DFT results

| Crystal | Symmetry | Case | Method | Remark | Result |
|---|---|---|---|---|---|
| beta-Ga₂O₃ | #12 | O-site As, at the O site with 4 Ga neighbors (average distance 2.01 Å), spin moment 0 μB in the +5 charge state and 1 μB in the +4 charge state | HSE06 | it has rearranged away from the named sites; the same atoms are lower as another defect; one charge is never the lowest (negative U); an unsure charge correction; the host also self-traps holes; such energies were too low in their lab check | vertical luminescence energy for valence-band hole capture, initial defect charge +4 0.47 eV |
| 4H-SiC | - | interstitial Au, spin state with total moment 1 μB for defect charge +2 and 0 μB for defect charge +1, metastable form of the defect at charge +1 | HSE06 | such energies were too low in their lab check | photon energy of vertical emission on electron capture at charge +2, if radiative 2.35 eV; Franck-Condon photoionization energy for electron release from charge +1 2.97 eV; vertical luminescence energy for valence-band hole capture, initial defect charge +1 0.17 eV; vertical optical ionization energy, hole to the valence band, initial charge state +2 0.79 eV |
| diamond cubic Si | Fd-3m | Zn on Si's site, net spin 1 μB at charge -1 and 0 μB at charge -2 | r²SCAN | this level is far from its measurements; such energies were too low in their lab check | photon energy of vertical emission on electron capture at charge -1, if radiative 0.25 eV; Franck-Condon photoionization energy for electron release from charge -2 0.35 eV; vertical luminescence energy for valence-band hole capture, initial defect charge -2 0.42 eV; vertical optical ionization energy, hole to the valence band, initial charge state -1 0.53 eV |
| monoclinic HfO2 | P21/c | In on Hf's site next to a vacancy of O, on the O site with 3 Hf neighbours at a mean 2.08 Å, net spin 0 μB at charge +1 and 1 μB at charge 0 | r²SCAN | one charge is never the lowest (negative U); such energies were too low in their lab check | photon energy of vertical emission on electron capture at charge +1, if radiative 0.35 eV; Franck-Condon photoionization energy for electron release from charge 0 2.96 eV |
| zinc-blende InP | #216 | vacant In site, μ_tot(q = -1) = 2 μB, μ_tot(q = -2) = 1 μB | r²SCAN | the same atoms are lower as another defect; the spin is unsure; such energies were too low in their lab check | photon energy of vertical emission on electron capture at charge -1, if radiative 0.38 eV; vertical optical ionization energy, hole to the valence band, initial charge state -1 0.65 eV |
| beta-Si₃N₄ | - | Si-site Os, μ_tot(q = -3) = 1 μB, μ_tot(q = -4) = 2 μB | HISS | one charge is never the lowest (negative U); the spin is unsure; an unsure charge correction; such values missed their lab check | photon energy of vertical emission on electron capture at charge -3, if radiative 0.18 eV; Franck-Condon photoionization energy for electron release from charge -4 2.57 eV; vertical luminescence energy for valence-band hole capture, initial defect charge -4 4.06 eV; vertical optical ionization energy, hole to the valence band, initial charge state -3 6.45 eV |
| alpha-quartz SiO₂ | #154 | defect pair of a native O interstitial and interstitial H, spin state with total moment 1 μB for defect charge 0 and 0 μB for defect charge -1, metastable form of the defect at charge -1 | HISS | such values missed their lab check | photon energy of vertical emission on electron capture at charge 0, if radiative 2.40 eV; Franck-Condon photoionization energy for electron release from charge -1 7.39 eV; vertical luminescence energy for valence-band hole capture, initial defect charge -1 1.59 eV; vertical optical ionization energy, hole to the valence band, initial charge state 0 6.57 eV |
| baddeleyite (ZrO₂) | - | Zr-site Re, μ_tot(q = +1) = 2 μB, μ_tot(q = 0) = 3 μB | HISS | a lower electronic state was found; such values missed their lab check | photon energy of vertical emission on electron capture at charge +1, if radiative 0.99 eV; Franck-Condon photoionization energy for electron release from charge 0 4.29 eV |
| InGaZnO₄ | #10 | O-site Se, ordered-cation cell, O site, neighbours 1 Ga + 3 In, d_avg = 2.15 Å, M = 1 μB (q = +1), M = 0 μB (q = 0), metastable at q = +1 | DD-r2SCAN | one charge is never the lowest (negative U); such values missed their lab check | photon energy of vertical emission on electron capture at charge +1, if radiative 1.75 eV; Franck-Condon photoionization energy for electron release from charge 0 3.55 eV; vertical luminescence energy for valence-band hole capture, initial defect charge 0 0.53 eV; vertical optical ionization energy, hole to the valence band, initial charge state +1 2.33 eV |
| α-Al₂O₃ | - | interstitial Rh, spin state with total moment 0 μB for defect charge +3 and 1 μB for defect charge +2, metastable form of the defect at charge +2 | DD-r2SCAN | such values missed their lab check | photon energy of vertical emission on electron capture at charge +3, if radiative 3.89 eV; Franck-Condon photoionization energy for electron release from charge +2 7.27 eV; vertical luminescence energy for valence-band hole capture, initial defect charge +2 2.88 eV; vertical optical ionization energy, hole to the valence band, initial charge state +3 6.26 eV |
| wurtzite GaN | #186 | N-site Si, spin state with total moment 1 μB for defect charge +4 and 0 μB for defect charge +3, metastable form of the defect at charge +4 | DD-r2SCAN | it has rearranged away from the named sites; one charge is never the lowest (negative U); the same atoms are lower as another defect; an unsure charge correction; such values missed their lab check | photon energy of vertical emission on electron capture at charge +4, if radiative 2.09 eV; Franck-Condon photoionization energy for electron release from charge +3 3.44 eV; vertical luminescence energy for valence-band hole capture, initial defect charge +3 0.25 eV; vertical optical ionization energy, hole to the valence band, initial charge state +4 1.60 eV |
| ordered Hf₀.₅Zr₀.₅O₂ | #7 | Hf-site Pt, μ_tot(q = -3) = 1 μB, μ_tot(q = -4) = 0 μB | HSE06 | it has rearranged away from the named sites; one charge is never the lowest (negative U); such energies were too low in their lab check | photon energy of vertical emission on electron capture at charge -3, if radiative 0.37 eV; Franck-Condon photoionization energy for electron release from charge -4 3.38 eV |
| diamond-cubic Ge | - | substitutional Au dopant, μ_tot(q = 0) = 1 μB, μ_tot(q = -1) = 0 μB | HISS | the spin is unsure; such values missed their lab check | photon energy of vertical emission on electron capture at charge 0, if radiative 0.65 eV; Franck-Condon photoionization energy for electron release from charge -1 0.84 eV; vertical luminescence energy for valence-band hole capture, initial defect charge -1 0.23 eV; vertical optical ionization energy, hole to the valence band, initial charge state 0 0.41 eV |
| zinc-blende GaP | #216 | P-site O, μ_tot(q = 0) = 1 μB, μ_tot(q = -1) = 0 μB | DD-r2SCAN | such values missed their lab check | photon energy of vertical emission on electron capture at charge 0, if radiative 0.37 eV; Franck-Condon photoionization energy for electron release from charge -1 1.90 eV; vertical luminescence energy for valence-band hole capture, initial defect charge -1 0.45 eV; vertical optical ionization energy, hole to the valence band, initial charge state 0 1.98 eV |
| zinc-blende SiGe | F-43m | Rh on Si's site, an ordered alloy, net spin 0 μB at charge +1 and 1 μB at charge 0 | DD-r2SCAN | the same atoms are lower as another defect; such values missed their lab check | photon energy of vertical emission on electron capture at charge +1, if radiative 0.49 eV; Franck-Condon photoionization energy for electron release from charge 0 0.75 eV; vertical luminescence energy for valence-band hole capture, initial defect charge 0 0.34 eV; vertical optical ionization energy, hole to the valence band, initial charge state +1 0.61 eV |
| wurtzite AlN | - | vacant Al site, μ_tot(q = +1) = 2 μB, μ_tot(q = 0) = 3 μB | HISS | may be a broken-symmetry spin state; such values missed their lab check | photon energy of vertical emission on electron capture at charge +1, if radiative 4.36 eV; Franck-Condon photoionization energy for electron release from charge 0 5.72 eV; vertical luminescence energy for valence-band hole capture, initial defect charge 0 0.90 eV; vertical optical ionization energy, hole to the valence band, initial charge state +1 2.26 eV |
| hexagonal La₂O₃ | - | La-site Y, μ_tot(q = 0) = 0 μB, μ_tot(q = -1) = 1 μB | HISS | the host also self-traps holes; such values missed their lab check | vertical luminescence energy for valence-band hole capture, initial defect charge -1 4.67 eV |